Crystal; System; Theory; Remark; Adsorption energy of the reacted state relative to the gas-phase molecule (negative if exothermic) [eV]
GaMe3 adsorbed on Si(100)-(2×1), with one Cl on each dimer atom; coverage 0.85 per nm², reacted: split into GaC2H6Cl (with Cl from the surface, unbound) and CH3 (on Si), 1 Ga-C bond opened; rev-vdW-DF2//r²SCAN+rVV10; "not checked against measurements; other products may be lower"; -1.10
SiH3(NMe2) adsorbed on bare Si0.5Ge0.5(100), with buckled dimers (p(2×2)); coverage 0.82 per nm², reacted: split into SiH3 (on Ge) and C2H6N (on Si), 1 Si-N bond opened; ωB97M-V//r²SCAN+rVV10; "the same calculation in r2SCAN+rVV10 missed its lab check; one random arrangement of the alloy; other products may be lower"; -2.22
HCl adsorbed on the hydroxylated (10-10) surface of wurtzite ZnO carrying 3.0 terminal OH, 3.0 bridging OH and 3.0 H2O per nm²; coverage 0.75 per nm², reacted: split into Cl (unbound) and H (on O), 1 Cl-H bond opened; HSE06-D3//r²SCAN+rVV10; "not checked against measurements; other products may be lower"; -1.26
Ta(NMe2)5 adsorbed on bare Ru(0001); coverage 0.99 per nm², reacted: split into TaC8H24N4 (on Ru) and C2H6N (on Ru), 1 Ta-N bond opened; vdW-DF2; "the same calculation in r2SCAN+rVV10 missed its lab check; other products may be lower"; -0.80
ZrCp(NMe2)3 adsorbed on dried amorphous SiO2, with strained, exposed Si and 1.4 free OH per nm²; coverage 0.69 per nm², reacted: split into ZrC9H17N2 (on O) and C2H6N (on Si), 1 Zr-N bond opened; RPBE-D3//r²SCAN+rVV10; "the same calculation in r2SCAN+rVV10 missed its lab check; one small patch, and a learned potential made the glass; the surface is metastable, as it has a lower form; other products may be lower"; -3.57
SiH3(NMe2) adsorbed on Ge(100)-(2×1), with one OH and one H on each dimer, and every OH on the same side of the row; coverage 0.78 per nm², reacted: SiC2H10NO (with OH from the surface, on Ge); ωB97M-V//r²SCAN+rVV10; "not checked against measurements; other products may be lower"; -1.00
AlMe3 adsorbed on fluorinated β-Ga2O3(010), with 2.9 terminal F and 8.7 bridging F per nm²; coverage 0.73 per nm², reacted: split into AlC2H6 (on F) and CH3 (on Ga), 1 Al-C bond opened; RPBE-D3//r²SCAN+rVV10; "not checked against measurements; counts from the monomer, though the vapour can be largely dimers; the surface is metastable, as it has a lower form; other products may be lower"; -2.95
SF6 on clean CoSi2(111) with a Si-Co-Si trilayer termination; coverage 0.91 per nm², reacted: split into SF3 (on Co) and 3 × F (on Si), 3 S-F bonds opened; r²SCAN+rVV10; "not checked against measurements; other products may be lower"; -5.48